{"formula": "Mg₂Cd₂Te₃Se", "sg": "C2", "xc": "DD-r²SCANH with spin-orbit coupling", "calculated band-gap energy [eV]": 2.6}
{"formula": "CaSb4Te7", "sg": "P-3m1", "xc": "r²SCAN+rVV10", "G-modulus [GPa]": 20, "E-modulus [GPa]": 50}
{"formula": "K₃Hg₄F₁₂", "sg": "Pm", "xc": "r²SCAN+rVV10", "transport spin polarization (negative if minority spins dominate) [%]": 0.00, "√⟨v_F²⟩ [10⁵ m/s]": 2.55, "lowest intraband plasma frequency over all polarization directions [eV]": 1.48, "resistivity–mean free path product [10⁻¹⁶ Ω m²]": 40.7, "ρ × λ (best axis) [10⁻¹⁶ Ω m²]": 34.2, "ρλ along the worst axis [10⁻¹⁶ Ω m²]": 51.1}
{"formula": "2H-tantalum(IV) telluride", "xc": "rev-vdW-DF2", "remark": "the magnetic order is undecided", "maximum local magnetic moment [μB]": 0.13, "saturation magnetization [T]": 0.03, "magnitude of the spin polarisation P at the Fermi energy [%]": 9, "energy of the lowest non-ferromagnetic order relative to the ferromagnetic state [meV per magnetic atom]": 1}
{"formula": "TmCuO₂", "sg": "P3m1", "xc": "DFT (r2SCAN)", "ion-clamped dielectric constant (r²SCAN)": 5.01}
{"formula": "Zr₃Mn₂Ga₆", "sg": "Pmmn", "xc": "r²SCAN, Reuss's bound at 300 K", "bulk modulus in the Reuss approximation at room temperature from the r2SCAN meta-GGA [GPa]": 100.4}
{"formula": "GeSeS", "sg": "I2₁2₁2₁", "xc": "hybrid DFT (HSE06)", "calculated band-gap energy [eV]": 2.7}
{"formula": "rock-salt calcium monotelluride", "sg": "Fm3̄m", "case": "temperature: 300, mass of: Ca, mass: 118.0", "xc": "Boltzmann equation in r²SCAN, with Ca's mass set to 118", "wave-like tunneling fraction of the lattice thermal conductivity at room temperature from the Boltzmann transport equation in r2SCAN with the mass of one element altered [%]": 0.62, "Γ_4ph/Γ_total of heat-carrying phonons at room temperature (r2SCAN, BTE, mass of one element changed) [%]": 20.5, "phonon MFP at 50% κ_L accumulation at room temperature from the r2SCAN BTE with the atomic mass of one element modified [nm]": 30.3, "r2SCAN phonon thermal conductivity in the a direction at room temperature from Boltzmann transport theory with one element's mass artificially altered [W m⁻¹ K⁻¹]": 9.85, "κ_L along b at room temperature (r2SCAN, phonon BTE, modified mass for one element) [W m⁻¹ K⁻¹]": 9.85, "κ_ph ∥ c (300 K, phonon BTE, DFT-r2SCAN, modified mass for one element) [W m⁻¹ K⁻¹]": 9.85}